| Formula | Symmetry | Case | Functional | Remark | Isotropic HFCC of ⁸⁹Y [MHz] | Axial component b of the ⁸⁹Y hyperfine tensor (where A∥ = a + 2b) [MHz] |
|---|---|---|---|---|---|---|
| hexagonal lanthanum oxide | P-3m1 | Si at the La position adjacent to Y at the La position, charge 0, spin 1/2, about Cs symmetry, nucleus: Y with 7 O at 2.19 to 2.96 Å and 1 Si at 3.19 Å, part of the defect and with the most spin | DD-PBE0 on HSE06 geometries | this charge is never the stable one; the isotropic part lacks core polarization | -17.5 | -1.02 |